First-principles data

Compound	Space group	Case	Method	Remark	Highest zone-center phonon frequency [cm-1]
V2S3	R-3c	external pressure of 4 GPa	PET-MAD-S 1.6 (machine-learned potential)	without LO-TO splitting	454
SrHfO3	R-3c	-	GGA-PBEsol	without LO-TO splitting	823
SrCuGe	P63/mmc	biaxially strained by +0.8% in the (11-20) plane	r2SCAN meta-GGA	without LO-TO splitting	223
Hf2TaSi6	C222	-	GGA-PBEsol	without LO-TO splitting	385
Ga2TeS	P63mc	external pressure of 2 GPa	HSE06+D3	without LO-TO splitting	327
Nb2TaMo3	P4mm	-	GGA-PBEsol	without LO-TO splitting	255
Bi3SbS3Te3	Pm	-2.4% [010] uniaxial strain	SevenNet-0+D3(BJ) (machine-learned potential)	without LO-TO splitting	215
BaNiSe3	P63/mmc	-	PET-OMAD-S (machine-learned potential)	without LO-TO splitting	254
Ca4Cu3AuGa2	Cm	biaxially strained by +2% in the (001) plane	PET-MAD-S 1.6 (machine-learned potential)	without LO-TO splitting	210
Cu2Ag	Fd-3m	-	GGA-PBEsol	without LO-TO splitting	341
anti-CdI2-type Ti2O	P-3m1	-	HSE06 hybrid DFT	without LO-TO splitting	505
Nb4Co3Ir	I4/mmm	-3% [110] uniaxial strain	GGA-PBEsol	without LO-TO splitting	281